{"formula": "AgNO3·H2O", "sg": "C2", "xc": "r2SCAN", "calculated smallest valence-to-conduction band separation at the same k-point [eV]": 2.72}
{"formula": "Rb2CaHfO4", "sg": "P2/c, monoclinic", "xc": "r2SCAN", "static k value": 14}